Compound  Symmetry  System  Method  Remark  Result
Pd<sub>2</sub>Co<sub>5</sub> (100) surface  C2/m  8.4 Å slab  DFT (PBEsol)  -  net magnetic moment 1.36 μB per atom
HgNaPO<sub>4</sub>  Cmcm  Ge on the P site, 1 out of 4  HSE06 hybrid DFT  doubtful: it includes the strain energy of another functional's geometry  substitution energy 6.00 eV
ScPdSi  P31m  Y substituting for Sc, 1 in 9  r2SCAN+SOC  -  density of states within about 0.4 eV of the Fermi level 0.492 states/eV per atom
Cu<sub>6</sub>Pd<sub>5</sub>Fe (001) surface  Immm  11.5 Å slab  WC  doubtful: it includes the strain energy of another functional's geometry  surface energy 1.89 J/m²